DFT results

With r²SCAN, we obtain for NbW2Mo3Co7 in R3m (-3.6% biaxial strain in the (0001) plane) a mean atomic volume of 12.7 Å³/atom.
Calculations on monoclinic AgCu2Ga5 in Cm with r²SCAN yield a mean atomic volume of 15.7 Å³/atom.